Simulation summary

## Sc7WSi16 in Cc, far pair
r²SCAN results
shortest W···W pair distance d_min: 7.523 Å